Calculated properties

Q: What does PET-MAD-S 1.6 (machine-learned potential) give for the (110) surface of Ta4W5Mo (space group P4/mmm) (4.5 Å film)?
A: The specific surface energy is 3.13 J/m^2.

Q: What does DFT (PBEsol) give for Sr₂CaMg₃ (110) (space group P4/mmm) (11.5 Å film)?
A: The specific surface energy is 0.56 J/m^2.

Task: estimate the r2SCAN+D3(BJ) result for a (001) slab of HgS (mercury sulfide) (space group P4₂/mnm) (12.5 Å film).
Answer: specific surface energy 0.40 J/m^2

Task: estimate the HSEsol result for MnFeCoNi (100) (space group I4̄m2) (3.5 Å film) (remark: doubtful: it includes the strain energy of another functional's geometry).
Answer: specific surface energy 1.37 J/m^2

Task: estimate the HSE06 hybrid DFT result for ScHfCo₂ (110) (space group P4/mmm) (8.8 Å film) (remark: doubtful: it includes the strain energy of another functional's geometry).
Answer: specific surface energy 2.04 J/m^2

Task: estimate the r2SCAN meta-GGA result for the (110) surface of La4Ir2Rh (space group C2/m) (12.2 Å film).
Answer: specific surface energy 1.02 J/m^2

Q: What does r2SCAN+D3(BJ)-ATM give for InGa₂B₂P₅ (112̄0) (space group R3m) (3.6 Å film)?
A: The specific surface energy is 0.51 J/m^2.

Q: What does WC give for rocksalt potassium bromide (001) (13.1 Å film)?
A: The specific surface energy is 0.10 J/m^2.

Q: What does DFT (PBEsol) give for K₂HgGeSe₄ (100) (space group I4̄2m) (7.9 Å film)?
A: The specific surface energy is 0.21 J/m^2.

Q: What does DFT (PBEsol) give for the (100) surface of Zr2PdAl2 (space group P4/mbm) (9.7 Å film)?
A: The specific surface energy is 2.01 J/m^2.

Q: What does DFT (PBEsol) give for Ca₃Pt₂In₃ (101̄0) (space group P6̄2m) (6.4 Å film)?
A: The specific surface energy is 0.96 J/m^2.

Task: estimate the HISS result for CuAl₄ (101̄1) (space group R3̄m) (12.1 Å film) (remark: doubtful: it includes the strain energy of another functional's geometry).
Answer: specific surface energy 1.04 J/m^2

Q: What does HISS give for the (001) surface of Ca3In3Sn2 (space group Cmcm) (16.3 Å film) (remark: doubtful: it includes the strain energy of another functional's geometry)?
A: The specific surface energy is 0.51 J/m^2.

Q: What does r2SCAN meta-GGA give for Ti₃CuAl₂ (001) (space group P2/m) (13.7 Å film)?
A: The specific surface energy is 1.90 J/m^2.

Task: estimate the PET-OMat-S (machine-learned potential) result for the (11-20) surface of TiCoAl2 (space group R-3m) (4.1 Å film).
Answer: specific surface energy 1.58 J/m^2

Q: What does HSE06 hybrid DFT give for TiTa₂Nb₂ (110) (space group C2/m) (4.3 Å film) (remark: doubtful: it includes the strain energy of another functional's geometry)?
A: The specific surface energy is 2.58 J/m^2.

Task: estimate the DFT (PBEsol) result for LaYAgAl (110) (space group F4̄3m) (5.2 Å film).
Answer: specific surface energy 0.98 J/m^2

Task: estimate the r2SCAN-L result for AuSnBi (112̄0) (space group P3m1) (4.2 Å film) (remark: doubtful: it includes the strain energy of another functional's geometry).
Answer: specific surface energy 0.43 J/m^2

Task: estimate the HSE06 hybrid DFT result for Mg₃Au₂Ag₂ (112̄0) (space group R3̄m) (9.2 Å film) (remark: doubtful: it includes the strain energy of another functional's geometry).
Answer: specific surface energy 0.90 J/m^2

Task: estimate the r2SCAN meta-GGA result for CrMn₂Ga (110) (space group P4/mmm) (6.0 Å film) (remark: doubtful).
Answer: specific surface energy 1.95 J/m^2

Q: What does HSE06 hybrid DFT give for the (110) surface of YScPt2 (space group Fm-3m) (7.1 Å film) (remark: doubtful: it includes the strain energy of another functional's geometry)?
A: The specific surface energy is 1.12 J/m^2.

Q: What does r2SCAN+rVV10 give for the (010) surface of Sc2Ni2Zn (space group Immm) (10.2 Å film)?
A: The specific surface energy is 2.07 J/m^2.

Q: What does DFT (PBEsol) give for MgPt₂Zn₂Ga₂ (112̄0) (space group R3̄m) (6.5 Å film)?
A: The specific surface energy is 1.17 J/m^2.

Task: estimate the HSE06 hybrid DFT result for MnFe₂Ga (010) (space group Immm) (8.0 Å film) (remark: doubtful: it includes the strain energy of another functional's geometry).
Answer: specific surface energy 1.32 J/m^2